Simulation summary

Calculations on the reaction (EtCp)* → cyclo[C(CHCH3)CHCHCHCH]* + H* on Ru/Si-terminated CsCl-type RuSi(110) with r2SCAN+rVV10//rev-vdW-DF2 (remark: the same calculation in rev-vdW-DF2 missed its lab check) yield a reaction barrier measured from the adsorbed reactant of 0.62 eV.
Calculations on the reaction Ti(N(CH3)2)2(NH)Cl2* → Ti(N(CH3)2)2(HCl)NCl* on N/Ti-terminated TiN(100) with optB88-vdW//rev-vdW-DF2 (remark: the same calculation in rev-vdW-DF2 missed its lab check) yield a reaction barrier measured from the adsorbed reactant of 1.86 eV.
With RPBE//rev-vdW-DF2, we obtain for decomposition of surface-bound cyclo[C(C(CH)(CH₃))CHCHC(CH₂)CHCH] to adsorbed cyclo[C(C(C)(CH₃))CHCHC(CH₂)CHCH] and adsorbed H over Ru(101̄1) a reaction barrier measured from the adsorbed reactant of 0.49 eV.
Calculations on the elementary step chain-C6* → 2 CCC* on Al₃Ta(110) (Al termination) (chain-C6: a chain of bare carbon atoms) with RPBE//rev-vdW-DF2 yield a reaction barrier measured from the adsorbed reactant of 1.27 eV.